ScGaN₂ (P2/m, monoclinic), -2.4% (100) biaxial strain
functional: RS-DDH
computed energy gap: 2.33 eV